First-principles data

At the r²SCAN level, an O atom (bonded to 1 In, 1 Ga and 1 Zn; 3.98 Å from the defect) at an O vacancy holding one H (charge -1; as H on metal; the missing O was bonded to 2 In, 1 Ga and 1 Zn; nearest metals Zn at 1.6 Å, Ga at 2.2 Å, In at 2.4 Å, Ga at 3.1 Å and In at 3.3 Å) in amorphous InGaZnO4 (remark: such values missed their lab check; a learned potential made the glass; metals trap two of the electrons, and in HSE06 such forms are almost never as stable as charge +1) shows a quadrupole coupling C_Q of ¹⁷O of 4.24 MHz and a field-gradient asymmetry η of 0.84.
According to r²SCAN, Cl at the Σ7 (0001) twist boundary in hexagonal close-packed Ru (one solute atom per 1.33 nm²) (remark: only its sign was checked against measurements) has a Rice-Wang change in the work of separation per solute atom (negative if embrittling) (solute left where the cleavage finds it) of -3.48 eV and a change in the work of separation per area (solute left where the cleavage finds it) of -0.42 J/m².
At the GGA-PBEsol level, AlB2-type B₂Nb (space group P6/mmm) (remark: not checked against measurements) shows a product ρλ of resistivity and mean free path (constant mean free path, along a) of 6.13 ×10⁻¹⁶ Ω m², a product ρλ of resistivity and mean free path (constant mean free path, along c) of 5.83 ×10⁻¹⁶ Ω m² and a product ρλ of resistivity and mean free path (constant mean free path, averaged over directions) of 6.03 ×10⁻¹⁶ Ω m².
According to r²SCAN, tetragonal rutile O₂Sn has a highest phonon frequency of 23.0 THz, a direction-averaged slow transverse sound speed of 3.39 km/s, a direction-averaged fast transverse sound speed of 4.44 km/s and a direction-averaged longitudinal sound speed of 7.32 km/s.